[v2-sregTM] BSe (Fmm2), sheet, 3 layers (remark: doubtful): m_e* = 0.32 m_e